Within DFT (LDA), the (110) surface plane of Sc6As2S in No. 12 (14.1 Å thick film) is found to have a calculated E_gap of 0.00 eV.
Within DFT-HSE06, the (11-20) surface plane of ScZrN2 in No. 166 (11.2 Å thick film) is found to have a work function of 2.38 eV.
Within DFT-HSE06, Bi substituting for Sb in YGa2Sb in P4/mmm (1 in 8) is found to have a DOS near E_F (about ±0.4 eV) of 0.304 states/eV per atom.
Within DFT-PBEsol, HfNb5B4 in P4/m is found to have a ΔE_f of -0.66 eV/atom.
The (11-20) surface plane of CaPdZnGa in No. 160 (6.5 Å thick film) was studied in DFT-r2SCAN, where its average distance from each atom to its closest neighbor equals 2.612 Å, its film thickness (nucleus to nucleus) equals 4.896 Å and its minimum nearest-neighbour distance equals 2.490 Å.
RuTlF6 in No. 166 was studied in DFT-PBEsol, where its atomic volume equals 16.0 Å3/atom.
The (110) surface of Ag3In2Sn2 in C2/m (9.0 Å film) was studied in DFT-r2SCAN, where its surface energy γ equals 0.42 J m⁻².
Within DFT-r2SCAN, PdTi in P21/m is found to have a DOS near E_F (about ±0.4 eV) of 1.020 states/eV per atom.
Within optPBE-vdW, the (110) surface plane of Ta3W4Mo in No. 123 (11.3 Å thick film) (remark: doubtful: it includes the strain energy of another functional's geometry) is found to have a surface energy γ of 3.04 J m⁻².
The (11-20) surface of InGa4AsSb4 in R3m (6.5 Å film) was studied in DFT-r2SCAN, where its VBM depth below vacuum equals 4.92 eV.
Within DFT-HSE06, V4CoOs3 in No. 229 is found to have a calculated E_gap of 0.00 eV.
The (11-20) surface of NaAg2TlSe2 in P-3m1 (11.1 Å film) was studied in HISS+SOC, where its conduction band minimum below the vacuum level equals 3.80 eV.
A neutral vacant phosphorus site (Va_P) in LaHfP2 in No. 166 (cell size N_atoms = 28) was studied in DFT-PBEsol, where its DOS near E_F (about ±0.4 eV) equals 0.392 states/eV per atom.
Sc substituting for Ti in baddeleyite-type TiO2 in P21/c (1 in 8) was studied in r²SCAN+D3(BJ), where its calculated largest spacing between adjacent energy levels near the Fermi level equals 2.787 eV and its calculated electronic gap between occupied and empty levels equals 0.000 eV. In experiments on undoped TiO2 (anatase, I41/amd), the band gap is 3.2 eV (bulk value).
The (11-20) surface plane of Sr2BiI in No. 166 (4.9 Å thick film) was studied in DFT-HSE06, where its average distance from each atom to its closest neighbor equals 3.244 Å, its film thickness (nucleus to nucleus) equals 2.868 Å and its minimum nearest-neighbour distance equals 3.232 Å.
The (001) surface plane of AuInTe2 in No. 121 (20.7 Å thick film) was studied in DFT-r2SCAN, where its calculated smallest direct gap equals 1.628 eV.